Computed values

DFT (PBEsol) run on Sr2CrTiO6 in Fm-3m finished: magnetic moment = 0.20 Bohr magnetons per atom
DFT (r2SCAN) run on magnesium titanium chromium oxide (MgTiCrO5) in No. 2 finished: magnetic moment = 0.25 Bohr magnetons per atom
hybrid DFT (HSE06) run on gold chromium oxide (AuCrO2) in No. 12 finished: magnetic moment = 0.00 Bohr magnetons per atom
DFT (PBEsol) run on NaTiNBr in No. 160, under biaxial strain of -1% in the (11-20) plane finished: magnetic moment = 0.22 Bohr magnetons per atom